We ran r2SCAN+rVV10 on a free-standing (101) film of 4 cation layers cut from rutile (P42/mnm) TiO2 (bare) (remark: not checked against measurements) and found that its diagonal component of the surface stress tensor along the 4.58 Å cell edge (tension positive) is 0.29 N/m, its surface stress perpendicular to the 4.58 Å cell edge (tensile positive) is 0.21 N/m and its absolute shear surface stress along the 4.58 Å lattice vector is 0.03 N/m.